* LaAuGa6 in No. 123: HSE03 electronic DOS in a window of about ±0.2 eV centered on the Fermi energy 0.199 states/eV per atom